Q: What does r2SCAN give for the (20-1) surface plane of C7Ta8Zr3 (C2/m)?
A: The surface formation energy is 2.35 J/m².

Q: What does r²SCAN+rVV10 give for the (01-18) surface plane of CdMgTe2 (R3m)?
A: The surface formation energy is 0.42 J/m².

Q: What does r2SCAN give for the (0001) surface plane of CrGaO3 (R3c) (remark: may be polar)?
A: The surface formation energy is 1.63 J/m².

Task: estimate the r2SCAN result for the (010) surface plane of N31PSr24W8 (Cm) (remark: perhaps lowered by a distortion).
Answer: surface formation energy 1.10 J/m²

Q: What does r2SCAN give for the (103) surface plane of Ge3Sn (P-4m2)?
A: The surface formation energy is 0.87 J/m².

Task: estimate the r²SCAN+rVV10 result for the (111) surface plane of α-LaS2 (P2_1/c).
Answer: surface formation energy 0.76 J/m²

Task: estimate the r2SCAN result for the (310) surface of Hf2SiN4 (Fd-3m).
Answer: surface formation energy 1.44 J/m²

Q: What does r2SCAN give for the (001) surface plane of OSnTi8 (C222_1)?
A: The surface formation energy is 1.82 J/m².